Computed values

F2 O1 Pb2 [P4_2/nmc, No. 137], temperature: 300 | Boltzmann equation in r²SCAN | mode-averaged phonon linewidth normalized by frequency at 300 K with the r2SCAN meta-GGA: 14.7 %
Rh2O3(II)-type In2O3 | DFT (r2SCAN) | mode-averaged phonon linewidth normalized by frequency at 300 K with the r2SCAN meta-GGA: 1.9 % | max. principal κ_L (300 K, BTE, r2SCAN): 11.95 W/(m K) | thermal-conductivity-weighted median phonon mean free path at 300 K from r2SCAN BTE calculations: 87.2 nm | r2SCAN-BTE orientationally averaged lattice thermal conductivity at 300 K in the isotopically pure limit: 11.81 W/(m K) | four-phonon contribution to the total scattering rate of heat-carrying phonons at 300 K (BTE, r2SCAN): 4 %
norsethite BaMg(CO3)2 [R-3c, No. 167], temperature: 300 | Boltzmann equation in r²SCAN | mode-averaged phonon linewidth normalized by frequency at 300 K with the r2SCAN meta-GGA: 26.7 %
Li2 P1 S4 Tm3 [R-3m, No. 166] | Boltzmann equation in r²SCAN | mode-averaged phonon linewidth normalized by frequency at 300 K with the r2SCAN meta-GGA: 8.3 %